At the r2SCAN+D3(BJ) level, rhombohedral WCl6 (R-3, #148) (at p = 4 GPa) shows a theoretical smallest direct gap of 1.600 eV.